compound  space group  method  result
HfGeSi4N8  No. 6  DFT-PBEsol  hole mass (harmonic mean over directions) 1.222 m_e
Y4In4AlGaN10  No. 10  DFT-PBEsol  hole mass (harmonic mean over directions) 0.661 m_e; energy of mixing from Y2In2AlN5 and Y2In2GaN5 in the R-3m structure -0.133 meV/atom
KYC4  C2/m  DFT-PBE  hole mass (harmonic mean over directions) 2.632 m_e; shear modulus (Hill average) 18.46 GPa; Young's modulus (Hill average) 48.04 GPa; Poisson's ratio (Hill average) 0.301; longitudinal speed of sound in a polycrystal 4.936 km/s
Cs2MnH3F3  Fmm2  revPBE  hole mass (harmonic mean over directions) 3.000 m_e; largest spin moment on one atom 2.766 μB